* tetragonal GaAg$_{3}$Mg$_{4}$ [P4/mmm]: DFT-r2SCAN average DOS within approximately ±0.4 eV of the Fermi level 0.291 states/eV per atom
* epsilon-Ti2N [P42/mnm], Cd substituting for Ti, 1 in 16: SevenNet-l3i5 (machine-learned potential) substitution energy E$_{sub}$ 2.86 eV
* hexagonal HfPo [P6$_{3}$/mmc]: DFT-r2SCAN (remark: doubtful) average Fermi velocity 3.905 10⁵ m/s
* Pd4Cu3In2 [C2/m]: DFT-PBEsol K$_{0}$ 160 GPa
* In7GaAs6Sb2 [Pm], Sn substituting for In (site 6 of 7), 1 in 14: DFT-PBEsol (remark: doubtful) substitution energy E$_{sub}$ 0.60 eV
* tetragonal InAu$_{8}$ [I4/mmm]: PET-MAD-S 1.6 (machine-learned potential) K$_{0}$ 111 GPa
* trigonal CrMoW$_{3}$N$_{5}$ [P3m1], Zr dopant on a W site (Zr$_{W}$) (site 2 of 3), 1 in every 12 substituted: HSEsol (remark: doubtful: the cells may differ in a second way, such as a distortion that only some of them made, so their differences needn't come from the stated change) average DOS within approximately ±0.4 eV of the Fermi level 0.433 states/eV per atom
* tetragonal Cd$_{2}$KRbAs$_{2}$ [P4mm]: DFT-r2SCAN cell length a 4.604 Å, c 8.125 Å
* orthorhombic Ti$_{2}$O$_{3}$ [Immm], P dopant on an O site (P$_{O}$) (site 1 of 2), 1 in every 27 substituted: HISS (remark: doubtful: the cell isn't fully relaxed) average DOS within approximately ±0.4 eV of the Fermi level 0.068 states/eV per atom
* Sr2B2S5 [P1], Ba substituting for Sr (8-fold site), 1 in 8: DFT-r2SCAN substitution energy E$_{sub}$ -0.03 eV
* orthorhombic CsBr$_{3}$ [Pnma], (010) face, 6.5 Å thin film: DFT-r2SCAN surface energy 0.08 J/m²
* Ni2AlO4 [I41/amd]: DFT-r2SCAN average DOS within approximately ±0.4 eV of the Fermi level 0.430 states/eV per atom, spin polarisation in the vicinity of the Fermi level 91.23 %, highest spin magnetic moment among all atomic sites 1.363 μB
* monoclinic Al$_{5}$InSb$_{6}$ [Pm]: DFT-PBEsol cell length a 7.620 Å, unit cell dimension b 4.407 Å, c 10.77 Å
* tetragonal MnTaTi$_{2}$ [P4/mmm], (110) face, 12.6 Å thin film: optB88-vdW WF 4.66 eV
* tetragonal HfCaLi$_{2}$F$_{8}$ [I$\bar{4}$], Pb dopant on a Li site (Pb$_{Li}$) (site 2 of 2), 1 in every 4 substituted: DFT-PBEsol total spin magnetic moment of the cell 1 μB, highest spin magnetic moment among all atomic sites 0.185 μB
* NaAlP2S6 [Fdd2], As substituting for S (site 2 of 3), 1 in 24: DFT-r2SCAN total spin magnetic moment of the cell 1 μB, highest spin magnetic moment among all atomic sites 0.359 μB